Calculated properties

single H atom with free-standing graphene containing one Stone-Wales defect, at the transition state for passing through; r2SCAN+rVV10 (remark: bonds of the sheet break open); highest harmonic vibrational frequency of the guest (sheet fixed) 3543 cm-1; 2nd highest harmonic vibrational frequency of the guest (sheet fixed) 1251 cm-1; 3rd highest harmonic frequency of the guest with the sheet frozen, imaginary given as negative -225 cm-1